With PBEsol ΔSCF on r²SCAN geometries, we obtain for a pair made of an oxygen vacancy and hydrogen in an interstitial position in indium gallium zinc oxide InGaZnO4 (P2/m, monoclinic) (Ga and Zn ordered in rows, charge +1, on the O site with 2 Ga at 1.88 to 2.15 Å and 2 Zn at 1.97 Å, atom: O with 2 Ga at 1.87 to 1.96 Å and 2 Zn at 2.05 to 2.20 Å, 2.6 Å from the defect) (remark: such values missed their lab check) an O 1s BE shift referenced to the same crystallographic site in the pristine host of 0.72 eV and an O 1s BE shift referenced to the mean over O sites in the pristine host of 0.98 eV.